Computed values

r2SCAN+rVV10 predicts that a surface Co atom (bonded to 7 Si, and to Zr of the adsorbate; 0.6 Å below the adsorbate-free surface's top heavy atom; one of 3 alike) beside reacted ZrCl4 (split into Cl3Zr (on Co and Si) and Cl (on Co and Si)) on bare CoSi2(111), ending in a Si-Co-Si trilayer (coverage 0.91 per nm²) (remark: other products may be lower) has a shortest Co–Si bond of 2.26 angstrom, a largest bond length d(Co–Si) of 2.36 angstrom and a d(Co–Zr_ads) of 2.95 angstrom.